Calculated properties

Si44N62H26 model of a-SiN:H with 20% hydrogen content, reaction Si-H + H2 → Si-H + H2 of one molecule with one Si-H bond, at one 1.47 Å bond picked as typical, with the attacked Si bonded to 1 H and 3 N, and the leaving H to 1 Si, with the molecule beside it, before it reacts / r2SCAN+rVV10 (remark: the glass is a bond-switching model) / interatomic distance from the attacked Si center to the leaving-group H: 1.47 Å / Si(attacked)–H(attacking, from the molecule) distance: 3.92 Å / distance between the attacking H of the molecule and the transferred H: 0.75 Å / H–H distance between the leaving and transferred atoms: 2.14 Å